Computed values

| formula | symmetry | system | method | N-S distance (in the most stable configuration found) [Å] |
|---|---|---|---|---|
| Mo | Im-3m | N-S pair (interstitial N and S on Mo's site), 108-site supercell | r²SCAN | 2.40 |